Computed values

- triclinic Cd4Zn2Se2Te3S (P1): LDA (remark: doubtful: it includes the strain energy of another functional's geometry) formation energy referenced to the Cmc21 phases of Cd2ZnSeTe2 and Cd2ZnSeS2 9.660 meV atom⁻¹